Computed values

Within r2SCANh, Fr2NaGaCl5F (space group I4mm) (remark: doubtful: it includes the strain energy of another functional's geometry) is found to have a ΔH_mix relative to Fr₂NaGaF₆ (Fm3̄m) and Fr₂NaGaCl₆ (Fm3̄m) of 19.24 meV per atom.